DFT-r2SCAN gives an added Sn atom in a-Si:H (H content 10 at.%) (charge state q = 0, lowest-energy site per supercell, averaged over supercells) (remark: this method missed its lab check; a learned potential made the glass) a separation of the tin atom from its closest neighbor of 2.61 Å.